Simulation summary

- pristine (0001) facet of Ti, ordered monolayer of the carboxylic acid C9H18O2 (R-COOH → RCOO* + ½ H2, R = octyl), 4.49 molecules per nm², 1 per cell: optB88-vdW on rev-vdW-DF2 geometries (remark: not checked against measurements; r2SCAN+rVV10's magnetism here may be an artefact; a carboxylate has bent over, and binds through its carbon too; without spin, though the layer may be magnetic) monolayer formation energy per molecule from the uncoated substrate and the vapor (negative values favorable) -5.87 eV
- hydroxylated monoclinic ZrO$_2$($\bar{1}$11) surface carrying 4.5 bridging OH per nm², ordered monolayer of the silanetriol C10H7F17O3Si (O-H* + R-Si(OH)3 → O-Si(OH)2R* + H2O, R = 1H,1H,2H,2H-perfluorodecyl), 2.25 molecules per nm², 1 per cell: rev-vdW-DF2 (remark: not checked against measurements; the silanes aren't cross-linked; protons moved, so the layer isn't quite the equation's product; includes a rearrangement of the surface) monolayer formation energy per molecule from the uncoated substrate and the vapor (negative values favorable) -2.18 eV, areal reaction energy ΔE/A (uncoated surface and gas as reference, ΔE < 0 favorable) -4.9 eV/nm²
- pristine (111) facet of Ni, ordered monolayer of the sulfonic acid C8H18O3S (R-SO3H → RSO3* + ½ H2, R = octyl), 3.21 molecules per nm², 1 per cell: rev-vdW-DF2 (remark: not checked against measurements) monolayer formation energy per molecule from the uncoated substrate and the vapor (negative values favorable) -1.65 eV, areal reaction energy ΔE/A (uncoated surface and gas as reference, ΔE < 0 favorable) -5.3 eV/nm², WF of the uncoated surface 5.36 eV
- bare Rh(111), ordered monolayer of the phosphonic acid C4H11O3P (R-PO(OH)2 → RPO3* + H2, R = butyl), 4.6 molecules per nm², 2 per cell: BEEF-vdW on rev-vdW-DF2 geometries (remark: not checked against measurements) monolayer formation energy per molecule from the uncoated substrate and the vapor (negative values favorable) -0.41 eV, WF of the uncoated surface 5.36 eV